tetragonal Nb₂Pd(100) (I4/mcm, no. 140), 12.6 Å film / r2SCAN / surface energy σ: 2.00 J/m^2
Sc2Pd2Ge (C2/c), (110) surface, 9.5 Å film / HSE06 (remark: doubtful: it includes the strain energy of another functional's geometry) / surface energy σ: 1.58 J/m^2
cubic CoNiZn₂(110) (Fm-3m, no. 225), 4.0 Å film / vdW-DF2 (remark: doubtful: it includes the strain energy of another functional's geometry) / surface energy σ: 1.34 J/m^2
trigonal SrZn₂P₂(11-20) (P-3m1, no. 164), 6.1 Å film / HSE06 / surface energy σ: 0.75 J/m^2